Crystal; Symmetry; Case; Theory; Remark; Result
HfIrCu4; F-43m; V_Cu× center, simulation box of 24 atoms; r²SCAN+SOC; -; N(E) within ~0.4 eV of EF 0.604 states/eV per atom
CuCoCr4S8; F-43m; neutral S vacancy (next to 3 Cr and 1 Cu), 28-atom cell; GGA-PBEsol; doubtful; "N(E) within ~0.4 eV of EF 0.429 states/eV per atom; spin polarization ratio near the Fermi energy 62.90 %; M_tot per cell 17.95 μ_B; largest atomic spin magnetic moment 2.533 μ_B"
Ca2Pt3ZnSi4; C222; Ga_Si center (site 1 of 3), 1-in-12 replacement; GGA-PBEsol; -; N(E) within ~0.4 eV of EF 0.398 states/eV per atom
Y4InSnC2; P-6m2; -; vdW-DF2; -; N(E) within ~0.4 eV of EF 0.556 states/eV per atom
Cu2ZnSnSeTe3; Cm; V_Cu× center, simulation box of 32 atoms; r²SCAN; -; N(E) within ~0.4 eV of EF 0.307 states/eV per atom
HfRh2Zn; P4/mmm; C_i× center, simulation box of 32 atoms; r²SCAN+SOC; -; N(E) within ~0.4 eV of EF 0.271 states/eV per atom
MgLaZnIn2; I-4m2; V_Mg× center, simulation box of 25 atoms; GGA-PBEsol; -; N(E) within ~0.4 eV of EF 0.467 states/eV per atom
Au4In4Sn3Sb; P1; V_Au× center (next to 5 In and 3 Sn), simulation box of 36 atoms; r²SCAN+SOC; -; N(E) within ~0.4 eV of EF 0.376 states/eV per atom
Ta4Ir; I4/m; -; GGA-PBEsol; -; N(E) within ~0.4 eV of EF 0.643 states/eV per atom
Zr2GaN; R3m; V_Zr× center (site 1 of 2), simulation box of 28 atoms; r²SCAN; -; N(E) within ~0.4 eV of EF 0.375 states/eV per atom
MgCo6P4; P-6m2; As_P center (9-fold site), 1-in-12 replacement; GGA-PBEsol; -; N(E) within ~0.4 eV of EF 0.582 states/eV per atom
SrAuZn2Sn; I4mm; V_Sr× center, simulation box of 25 atoms; MS1; -; N(E) within ~0.4 eV of EF 0.397 states/eV per atom
Zr3TiO; Pm-3m; neutral Ti vacancy, 35-atom cell; SG4; -; N(E) within ~0.4 eV of EF 0.961 states/eV per atom
Mg3Y3AgCuZn; P-6; -; HSE; -; N(E) within ~0.4 eV of EF 0.676 states/eV per atom
Zr4Co7Ge6; Im-3m; V_Co× center (6-fold site), simulation box of 34 atoms; r²SCAN; -; N(E) within ~0.4 eV of EF 0.505 states/eV per atom
NiSi2; Fm-3m; -; M11-L; -; N(E) within ~0.4 eV of EF 0.283 states/eV per atom
Ta2RuCo2Ni3; Amm2; -; r²SCAN; -; "N(E) within ~0.4 eV of EF 0.434 states/eV per atom; spin polarization ratio near the Fermi energy -54.43 %; Voigt–Reuss–Hill shear modulus 122.5 GPa; Hill-averaged Young's modulus 314.3 GPa; largest atomic spin magnetic moment 1.234 μ_B; energy relative to the composition-weighted average of Ta2RuCo5 and Ta2RuNi5 in their Cmmm forms -28.26 meV/atom"
FeCo2Ga; P4/mmm; -; r²SCAN; -; "N(E) within ~0.4 eV of EF 0.565 states/eV per atom; spin polarization ratio near the Fermi energy -28.88 %; largest atomic spin magnetic moment 2.997 μ_B"
ScPdAuCu; I-4m2; Ni_Pd center, 1-in-8 replacement; r²SCAN; -; N(E) within ~0.4 eV of EF 0.369 states/eV per atom
TaNb2WSe8; Pmm2; W_Ta× center, simulation box of 48 atoms; r²SCAN+SOC; -; N(E) within ~0.4 eV of EF 0.456 states/eV per atom
Zr3TiN4; Cmmm; N_i× center, simulation box of 32 atoms; r²SCAN; -; N(E) within ~0.4 eV of EF 0.331 states/eV per atom
V2MoRu; P4/mmm; Ni_Ru center, 1-in-8 replacement; GGA-PBEsol; -; N(E) within ~0.4 eV of EF 0.735 states/eV per atom
NbTi2Sn2S10; C2/m; -; MVS; -; N(E) within ~0.4 eV of EF 0.252 states/eV per atom
V5Cr; Cmmm; neutral vanadium antisite on the Cr site, simulation box of 24 atoms; r²SCAN; -; N(E) within ~0.4 eV of EF 1.371 states/eV per atom
Hf2MoTi2S5Se5; Cm; -; r²SCAN+rVV10; -; "N(E) within ~0.4 eV of EF 0.230 states/eV per atom; spin polarization ratio near the Fermi energy 36.14 %; largest atomic spin magnetic moment 1.313 μ_B"
Ag2GeSSe2; Cmc21; -; GGA-PBEsol; -; "N(E) within ~0.4 eV of EF 0.111 states/eV per atom; Voigt–Reuss–Hill shear modulus 14.85 GPa; Hill-averaged Young's modulus 40.81 GPa; ν_VRH 0.374; polycrystalline longitudinal sound velocity 3.628 km s⁻¹; aggregate shear-wave velocity VS 1.627 km s⁻¹"
Hf4Rh3Zn; I4/mmm; Ni_Rh center (14-fold site), 1-in-12 replacement; GGA-PBEsol; -; N(E) within ~0.4 eV of EF 0.754 states/eV per atom
GdTiO3; Pnma; -; r²SCAN; -; "N(E) within ~0.4 eV of EF 0.388 states/eV per atom; largest atomic spin magnetic moment 6.792 μ_B"
BaLaPd2As2; P-3m1; Pd_As× center, simulation box of 24 atoms; MS-B86bl; -; N(E) within ~0.4 eV of EF 0.404 states/eV per atom
Pd2Cu5; C2/m; -; r²SCAN; -; N(E) within ~0.4 eV of EF 0.295 states/eV per atom
La3ScO; R-3m; N_O center, 1-in-7 replacement; SG4; -; N(E) within ~0.4 eV of EF 1.069 states/eV per atom
SrPtZn; Pnma; Ga_Pt center, 1-in-8 replacement; r²SCAN+SOC; -; N(E) within ~0.4 eV of EF 0.423 states/eV per atom